| compound | space group | system | theory | remark | result |
|---|---|---|---|---|---|
| BaSrHfS$_4$ | Cmmm | under biaxial strain of +0.5% in the (001) plane | HSE06 | doubtful | hole effective mass (harmonic mean over directions) 0.828 m_e |
| InAl$_3$SbAs$_3$ | P3m1 | under biaxial strain of +2% in the (0001) plane | r2SCAN | - | calculated minimum direct energy gap 0.770 eV |
| NbSn$_2$Se$_6$ | C2/m | under 2 GPa | HSE06+D3(BJ) | - | calculated energy gap 0.00 eV |
| Cu$_7$Ag$_2$ | P$\bar{3}$1m | - | r2SCAN | - | volumetric mass density 9.486 g/cm^3; mean nearest-neighbour distance 2.541 Å; unit-cell parameter a 4.578 Å; cell length c 6.371 Å; ⟨d⟩ from the Cu site to its 12 NNs 2.621 Å |
| AuHg$_2$GaS$_4$ | I$\bar{4}$2m | - | PET-MAD-S 1.6 (machine-learned potential) | without LO-TO splitting | maximum zone-center phonon frequency (no LO-TO splitting) 322 cm-1 |
| SrTaH$_7$ | P2$_1$/m | - | r2SCAN | doubtful: two programs disagree under PBEsol | average electron effective mass 1.93 m_e |
| Sr$_2$CoB$_2$O$_6$ | C2/m | - | r2SCAN | - | unit-cell parameter a 9.027 Å; lattice constant b 5.151 Å; cell length c 6.125 Å; volumetric mass density 4.656 g/cm^3; mean nearest-neighbour distance 1.665 Å; β (conventional cell) 118.2 deg |
| BeHgGe$_2$P$_4$ | Aem2 | - | PBEsol | - | calculated energy gap 0.47 eV |